Computed values

DFT (PBEsol) predicts that N2OTi2 (No. 36) has a Debye temperature derived from elastic moduli of 415.0 K.
EAM (force field) gives intermetallic Cu5Ag3 (No. 139) a Debye temperature derived from elastic moduli of 314.2 K.
MACE-MPA-0 (machine-learned potential) predicts that ordered Ge0.25Sn0.5Si0.25O2 (No. 44) has a Debye temperature derived from elastic moduli of 595.4 K.
DFT (PBE) predicts that intermetallic NiCu2Al (No. 156) has a Debye temperature derived from elastic moduli of 397.2 K.
r2SCAN+D4 predicts that magnesium cadmium zinc oxide (MgCd2Zn3O6) (No. 157) has a Debye temperature derived from elastic moduli of 333.2 K.
Stillinger-Weber (force field) predicts that ordered CdTe0.25S0.75 (No. 215) has a Debye temperature derived from elastic moduli of 280.8 K.
SevenNet-0 (machine-learned potential) gives Al2In2O8Si (No. 12) a Debye temperature derived from elastic moduli of 523.1 K.
DFT (PBE) gives CaMgSi (F-43m) a Debye temperature derived from elastic moduli of 430.1 K.
PET-OMat-S (machine-learned potential) gives ruthenium iridium nickel silicide (RuIr2NiSi8) (No. 65) a Debye temperature derived from elastic moduli of 339.1 K.
DFT (LDA) gives ordered LiTa0.5Nb0.5N2 (No. 12) a Debye temperature derived from elastic moduli of 592.1 K.
MACE-MPA-0 (machine-learned potential) gives indium gallium antimonide (In2GaSb3) (No. 6) a Debye temperature derived from elastic moduli of 195.9 K.
SevenNet-0 (machine-learned potential) gives Ca6Ge2OS (No. 225) a Debye temperature derived from elastic moduli of 323.6 K.